Calculated properties

HSE06+D3(BJ) run on ZrVI6 (space group P-31m), Te substituting for I, 1 in 18 (remark: not the ground state) finished: calculated max. energy gap near E_F = 1.070 eV, calculated gap between the highest occupied and lowest unoccupied levels = 1.070 eV, total magnetic moment per cell = 8 Bohr magnetons, highest spin magnetic moment among all atomic sites = 2.590 Bohr magnetons
DFT-PBEsol run on CsLiHgTe2 (space group I-4m2), Na substituting for Li, 1 in 5 finished: calculated max. energy gap near E_F = 0.681 eV, calculated gap between the highest occupied and lowest unoccupied levels = 0.681 eV
DFT-HSE06 run on BeCdGeO4 (space group I-4), Pb substituting for Ge, 1 in 5 finished: calculated max. energy gap near E_F = 3.400 eV, calculated gap between the highest occupied and lowest unoccupied levels = 3.400 eV
GW (G0W0 from r²SCAN) run on barium tungsten nitride (BaWN3) (space group C2/m, monoclinic) finished: calculated max. energy gap near E_F = 2.028 eV, calculated gap between the highest occupied and lowest unoccupied levels = 2.028 eV
DFT-HSE06 run on Zr2TiGeO8 (space group Imm2, orthorhombic), neutral Li interstitial defect (Li_i), 36 atoms/cell finished: calculated max. energy gap near E_F = 3.741 eV, calculated gap between the highest occupied and lowest unoccupied levels = 0.000 eV
DFT-HSE06 run on SnBi11Se9O12 (space group Amm2, orthorhombic) finished: calculated max. energy gap near E_F = 1.263 eV, calculated gap between the highest occupied and lowest unoccupied levels = 0.000 eV
TASK run on Cd6Se5Te (space group Pm, monoclinic), Se-site As (As_Se) (site 3 of 5), 1/10 substitution (remark: doubtful: the cells may be in different spin or electronic states, so their differences needn't come from the stated change) finished: calculated max. energy gap near E_F = 1.209 eV
DFT (LDA) run on ilmenite-type ZnSiO3 finished: calculated max. energy gap near E_F = 3.874 eV, calculated gap between the highest occupied and lowest unoccupied levels = 3.874 eV
HISS run on potassium sodium mercury bromide (KNaHg2Br6) (space group R-3, rhombohedral) finished: calculated max. energy gap near E_F = 3.673 eV, calculated gap between the highest occupied and lowest unoccupied levels = 3.673 eV
DFT-HSE06 run on In3Al3P5As (space group P1, triclinic), neutral P vacancy (V_P) (site 4 of 5), 24 atoms/cell finished: calculated max. energy gap near E_F = 0.772 eV, calculated gap between the highest occupied and lowest unoccupied levels = 0.000 eV
DFT-PBEsol run on Al5PSb4 (space group I-4, tetragonal), neutral Sb-on-Al antisite defect (Sb_Al) (next to 4 Sb), 40 atoms/cell finished: calculated max. energy gap near E_F = 0.684 eV, calculated gap between the highest occupied and lowest unoccupied levels = 0.214 eV
HLE17 run on scheelite-type LuVO4 (space group I41/a), Ta substituting for Lu, 1 in 4 (remark: doubtful) finished: calculated max. energy gap near E_F = 1.122 eV, calculated gap between the highest occupied and lowest unoccupied levels = 0.000 eV [expt.: undoped LuVO4 (I41/amd): band gap = 3.8 eV (single crystal)]
DFT-HSE06 run on Ba3NiO4 (space group R-3c), Zn substituting for Ni, 1 in 4 finished: calculated max. energy gap near E_F = 3.497 eV, calculated gap between the highest occupied and lowest unoccupied levels = 3.497 eV, total magnetic moment per cell = 6 Bohr magnetons, highest spin magnetic moment among all atomic sites = 1.528 Bohr magnetons
B3PW91 run on InAl3P2As2 (space group Pm, monoclinic) finished: calculated max. energy gap near E_F = 2.220 eV, calculated gap between the highest occupied and lowest unoccupied levels = 2.220 eV
GW (G0W0 from r²SCAN) run on KBrF4 (space group I4/mcm, tetragonal), F-site O (O_F), 1/16 substitution (remark: doubtful) finished: calculated max. energy gap near E_F = 4.806 eV
evGW@r²SCAN run on barium calcium germanide (BaCaGe) (space group Pnma, orthorhombic) finished: calculated max. energy gap near E_F = 0.546 eV, calculated gap between the highest occupied and lowest unoccupied levels = 0.546 eV
DFT-HSE06 run on strontium tin sulfide (SrSnS2) (space group Pmc21, orthorhombic) finished: calculated max. energy gap near E_F = 0.414 eV, calculated gap between the highest occupied and lowest unoccupied levels = 0.414 eV
HSE12s run on Ga3Al3N5P (space group Cm, monoclinic) finished: calculated max. energy gap near E_F = 0.950 eV, calculated gap between the highest occupied and lowest unoccupied levels = 0.950 eV
CAM-B3LYP run on beta-KP2SbSe6 (space group P21), neutral Se vacancy (site 3 of 6), 40-atom cell finished: calculated max. energy gap near E_F = 4.617 eV, calculated gap between the highest occupied and lowest unoccupied levels = 4.617 eV
MS1 run on Ga4TeSeS2, freestanding sheet finished: calculated max. energy gap near E_F = 1.831 eV, calculated gap between the highest occupied and lowest unoccupied levels = 1.831 eV
DFT-HSE06 run on sodium iridium sulfide (NaIrS2) (space group P-3m1, trigonal), neutral Li interstitial defect (Li_i), 36 atoms/cell finished: calculated max. energy gap near E_F = 2.157 eV, calculated gap between the highest occupied and lowest unoccupied levels = 0.000 eV
r²SCAN0 run on lithium uranium oxide (Li3UO4) (space group I4/mmm, tetragonal) (remark: doubtful) finished: calculated max. energy gap near E_F = 4.790 eV
DD-r²SCANH run on rubidium manganese bromide (Rb3Mn2Br7) (space group I4/mmm, tetragonal), neutral Rb vacancy (V_Rb) (12-fold site), 24 atoms/cell (remark: not the ground state) finished: calculated max. energy gap near E_F = 3.501 eV, calculated gap between the highest occupied and lowest unoccupied levels = 0.000 eV, total magnetic moment per cell = 19 Bohr magnetons, highest spin magnetic moment among all atomic sites = 4.556 Bohr magnetons
DFT-HSE06 run on InCrBF6 (space group P1, triclinic), F-site O (O_F) (site 4 of 6), 16.7% O substitution finished: calculated max. energy gap near E_F = 2.222 eV, calculated gap between the highest occupied and lowest unoccupied levels = 2.222 eV, total magnetic moment per cell = 3 Bohr magnetons, highest spin magnetic moment among all atomic sites = 3.124 Bohr magnetons
DFT-HSE06 run on PbB2Se4 (space group I422, tetragonal), Se-site P (P_Se), 1/16 substitution finished: calculated max. energy gap near E_F = 1.445 eV, calculated gap between the highest occupied and lowest unoccupied levels = 0.461 eV, total magnetic moment per cell = 1 Bohr magnetons, highest spin magnetic moment among all atomic sites = 0.247 Bohr magnetons
DFT-HSE06 run on Ca2Ta2O7 (space group Fd-3m), Pt substituting for Ca, 1 in 8 (remark: doubtful: the run may have ended in a false, metastable or unconverged electronic or spin state) finished: calculated max. energy gap near E_F = 0.933 eV, calculated gap between the highest occupied and lowest unoccupied levels = 0.000 eV, highest spin magnetic moment among all atomic sites = 1.360 Bohr magnetons
mBEEF run on nickel vanadium oxide (Ni2V2O7) (space group C2/m, monoclinic), O-site Cl (Cl_O) (2-fold site), 1/21 substitution finished: calculated max. energy gap near E_F = 1.213 eV, calculated gap between the highest occupied and lowest unoccupied levels = 0.000 eV
DFT-PBEsol run on In2Si2O7 (space group Fd-3m, cubic), In-site Zn (Zn_In), 1/8 substitution finished: calculated max. energy gap near E_F = 2.035 eV, calculated gap between the highest occupied and lowest unoccupied levels = 0.000 eV
DSH run on CaMg2MnSe4 (space group Fmmm) finished: calculated max. energy gap near E_F = 2.532 eV, calculated gap between the highest occupied and lowest unoccupied levels = 2.532 eV, highest spin magnetic moment among all atomic sites = 4.692 Bohr magnetons
DFT-HSE06 run on zinc-blende AlSb, Al-site Na (Na_Al), 1/16 substitution finished: calculated max. energy gap near E_F = 1.488 eV, calculated gap between the highest occupied and lowest unoccupied levels = 0.000 eV [expt.: undoped AlSb (sphalerite, F-43m): band gap = 1.6 eV (298 K)]
TASK run on Y3PO3 (space group P-1, triclinic), neutral P vacancy (V_P), 28 atoms/cell finished: calculated max. energy gap near E_F = 0.355 eV, calculated gap between the highest occupied and lowest unoccupied levels = 0.119 eV
DFT-HSE06 run on lithium chromium sulfide (LiCrS2) (space group C2/m, monoclinic) finished: calculated max. energy gap near E_F = 2.243 eV, calculated gap between the highest occupied and lowest unoccupied levels = 2.243 eV, highest spin magnetic moment among all atomic sites = 2.843 Bohr magnetons [expt.: LiCrS2 (P-3m1): ordered moment = 2.26 μB (for Cr, powder neutron diffraction)]